According to HISS, the (001) surface plane of NbO4V [C2/m, #12] (t_film = 18.7 Å) has a largest local magnetic moment (spin contribution) of 1.631 Bohr magnetons.